According to scalar-relativistic PBE0, a single gas-phase pair of neutral Li and Cd atoms (lowest-energy state found, with respect to the isolated atoms) (remark: not checked against measurements) has an interatomic potential energy U(r) at r = 1.4 Å of 7.602 eV, an interatomic potential energy U(r) at r = 1.5 Å of 5.554 eV, an interatomic potential energy U(r) at r = 1.6 Å of 4.092 eV, an interatomic potential energy U(r) at r = 1.8 Å of 2.269 eV, an interatomic potential energy U(r) at r = 2 Å of 1.125 eV and an interatomic potential energy U(r) at r = 2.2 Å of 0.460 eV. At the scalar-relativistic r2SCAN level, a single gas-phase pair of neutral Ne and La atoms (lowest-energy state found, with respect to the isolated atoms) (remark: not checked against measurements; r2SCAN's free La atom has a configuration that isn't the lowest in CCSD(T)) shows an interatomic potential energy U(r) at r = 1.5 Å of 13.28 eV, an interatomic potential energy U(r) at r = 1.6 Å of 9.220 eV, an interatomic potential energy U(r) at r = 1.8 Å of 4.415 eV, an interatomic potential energy U(r) at r = 2 Å of 2.034 eV, an interatomic potential energy U(r) at r = 2.2 Å of 0.899 eV and an interatomic potential energy U(r) at r = 2.4 Å of 0.408 eV. According to scalar-relativistic ωB97M-V, a pair of neutral Mg atoms in vacuum (lowest-energy state found, with respect to the isolated atoms) (remark: not checked against measurements) has an interatomic potential energy U(r) at r = 0.1 Å of 10774.5 eV, an interatomic potential energy U(r) at r = 0.125 Å of 7569.6 eV, an interatomic potential energy U(r) at r = 0.15 Å of 5598.8 eV, an interatomic potential energy U(r) at r = 0.2 Å of 3347.9 eV, an interatomic potential energy U(r) at r = 0.25 Å of 2126.8 eV and an interatomic potential energy U(r) at r = 0.3 Å of 1409.5 eV. At the scalar-relativistic CCSD(T) level, a single gas-phase pair of neutral S and Ta atoms (lowest-energy state found, with respect to the isolated atoms) (remark: not checked against measurements; lacks spin-orbit coupling, which matters here) shows an interatomic potential energy U(r) at r = 0.9 Å of 198.4 eV, an interatomic potential energy U(r) at r = 1 Å of 124.5 eV, an interatomic potential energy U(r) at r = 1.2 Å of 50.11 eV, an interatomic potential energy U(r) at r = 1.3 Å of 31.40 eV, an interatomic potential energy U(r) at r = 1.4 Å of 17.97 eV and an interatomic potential energy U(r) at r = 1.5 Å of 9.026 eV. According to scalar-relativistic Hartree-Fock, a single gas-phase pair of neutral K and Zr atoms (lowest-energy state found, with respect to the isolated atoms) (remark: not checked against measurements) has an interatomic potential energy U(r) at r = 1.2 Å of 66.48 eV, an interatomic potential energy U(r) at r = 1.3 Å of 47.24 eV, an interatomic potential energy U(r) at r = 1.4 Å of 33.84 eV, an interatomic potential energy U(r) at r = 1.5 Å of 24.31 eV, an interatomic potential energy U(r) at r = 1.6 Å of 17.48 eV and an interatomic potential energy U(r) at r = 1.8 Å of 9.114 eV. According to scalar-relativistic MP2, a single gas-phase pair of neutral Ge and Sn atoms (lowest-energy state found, with respect to the isolated atoms) (remark: not checked against measurements) has an interatomic potential energy U(r) at r = 1.4 Å of 26.73 eV, an interatomic potential energy U(r) at r = 1.5 Å of 16.56 eV, an interatomic potential energy U(r) at r = 1.6 Å of 9.842 eV, an interatomic potential energy U(r) at r = 1.8 Å of 2.441 eV, an interatomic potential energy U(r) at r = 2 Å of -0.654 eV and an interatomic potential energy U(r) at r = 2.2 Å of -1.727 eV. According to scalar-relativistic ωB97M-V, a single gas-phase pair of neutral Ga and Hg atoms (lowest-energy state found, with respect to the isolated atoms) (remark: not checked against measurements) has an interatomic potential energy U(r) at r = 2.4 Å of 0.141 eV and an interatomic potential energy U(r) at r = 2.6 Å of -0.111 eV. At the scalar-relativistic Hartree-Fock level, a single gas-phase pair of neutral Cl and Ga atoms (lowest-energy state found, with respect to the isolated atoms) (remark: not checked against measurements) shows an interatomic potential energy U(r) at r = 0.2 Å of 9913.6 eV, an interatomic potential energy U(r) at r = 0.25 Å of 6147.1 eV, an interatomic potential energy U(r) at r = 0.3 Å of 3960.7 eV, an interatomic potential energy U(r) at r = 0.35 Å of 2672.6 eV, an interatomic potential energy U(r) at r = 0.4 Å of 1886.0 eV and an interatomic potential energy U(r) at r = 0.45 Å of 1382.0 eV. According to scalar-relativistic PBE0, a single gas-phase pair of neutral Zn and Au atoms (lowest-energy state found, with respect to the isolated atoms) (remark: not checked against measurements) has an interatomic potential energy U(r) at r = 0.35 Å of 8243.3 eV, an interatomic potential energy U(r) at r = 0.4 Å of 5624.0 eV, an interatomic potential energy U(r) at r = 0.45 Å of 3968.6 eV, an interatomic potential energy U(r) at r = 0.5 Å of 2853.3 eV, an interatomic potential energy U(r) at r = 0.6 Å of 1498.8 eV and an interatomic potential energy U(r) at r = 0.7 Å of 827.0 eV. According to scalar-relativistic r2SCAN, an isolated pair of neutral Zr and Ag atoms (lowest electronic state found, relative to the separate atoms) (remark: not checked against measurements) has an interatomic potential energy U(r) at r = 0.3 Å of 11075.2 eV, an interatomic potential energy U(r) at r = 0.35 Å of 7591.0 eV, an interatomic potential energy U(r) at r = 0.4 Å of 5297.9 eV, an interatomic potential energy U(r) at r = 0.45 Å of 3737.4 eV, an interatomic potential energy U(r) at r = 0.5 Å of 2724.1 eV and an interatomic potential energy U(r) at r = 0.6 Å of 1557.5 eV. According to scalar-relativistic PBE0, a single gas-phase pair of neutral B and Cr atoms (lowest-energy state found, with respect to the isolated atoms) (remark: not checked against measurements) has an interatomic potential energy U(r) at r = 0.35 Å of 742.9 eV, an interatomic potential energy U(r) at r = 0.4 Å of 531.9 eV, an interatomic potential energy U(r) at r = 0.45 Å of 393.3 eV, an interatomic potential energy U(r) at r = 0.5 Å of 295.9 eV, an interatomic potential energy U(r) at r = 0.6 Å of 167.4 eV and an interatomic potential energy U(r) at r = 0.7 Å of 93.35 eV. According to scalar-relativistic PBE0, a single gas-phase pair of neutral C and Au atoms (lowest-energy state found, with respect to the isolated atoms) (remark: not checked against measurements) has an interatomic potential energy U(r) at r = 1.1 Å of 25.87 eV, an interatomic potential energy U(r) at r = 1.2 Å of 13.93 eV, an interatomic potential energy U(r) at r = 1.3 Å of 6.611 eV, an interatomic potential energy U(r) at r = 1.4 Å of 2.172 eV, an interatomic potential energy U(r) at r = 1.5 Å of -0.443 eV and an interatomic potential energy U(r) at r = 1.6 Å of -1.900 eV. According to scalar-relativistic MP2, a single gas-phase pair of neutral Co and Lu atoms (lowest-energy state found, with respect to the isolated atoms) (remark: not checked against measurements; less sure, as one determinant describes the pair poorly; far from CCSD(T), as second order isn't enough) has an interatomic potential energy U(r) at r = 1.2 Å of 36.67 eV, an interatomic potential energy U(r) at r = 1.3 Å of 18.42 eV, an interatomic potential energy U(r) at r = 1.4 Å of 7.389 eV and an interatomic potential energy U(r) at r = 1.5 Å of 1.132 eV. According to scalar-relativistic Hartree-Fock, an isolated pair of neutral F and Ar atoms (lowest electronic state found, relative to the separate atoms) (remark: not checked against measurements) has an interatomic potential energy U(r) at r = 1.4 Å of 7.855 eV, an interatomic potential energy U(r) at r = 1.5 Å of 5.786 eV, an interatomic potential energy U(r) at r = 1.6 Å of 4.247 eV, an interatomic potential energy U(r) at r = 1.8 Å of 2.224 eV, an interatomic potential energy U(r) at r = 2 Å of 1.108 eV and an interatomic potential energy U(r) at r = 2.2 Å of 0.533 eV. According to scalar-relativistic Hartree-Fock, a single gas-phase pair of neutral Mn and W atoms (lowest-energy state found, with respect to the isolated atoms) (remark: not checked against measurements) has an interatomic potential energy U(r) at r = 0.7 Å of 682.1 eV, an interatomic potential energy U(r) at r = 0.8 Å of 381.0 eV and an interatomic potential energy U(r) at r = 0.9 Å of 220.1 eV. At the scalar-relativistic ωB97M-V level, a single gas-phase pair of neutral Tc and Rh atoms (lowest-energy state found, with respect to the isolated atoms) (remark: not checked against measurements) shows an interatomic potential energy U(r) at r = 0.7 Å of 931.2 eV, an interatomic potential energy U(r) at r = 0.8 Å of 539.0 eV, an interatomic potential energy U(r) at r = 0.9 Å of 313.7 eV, an interatomic potential energy U(r) at r = 1 Å of 186.1 eV, an interatomic potential energy U(r) at r = 1.1 Å of 111.3 eV and an interatomic potential energy U(r) at r = 1.2 Å of 66.08 eV.